{"compound": "SiH4* on O-precovered Mo(110), 10.7 O nm⁻²", "system": "1.12 nm² cell", "method": "rev-vdW-DF2", "remark": "an adsorbed state may be short-lived; it may split as it lands; the layer has a lower arrangement that the search missed", "minimum adsorbate–surface Si–Mo distance [Å]": 2.99, "minimum adsorbate–surface H–Mo distance [Å]": 1.89, "longest intra-adsorbate Si-H bond length [Å]": 1.59}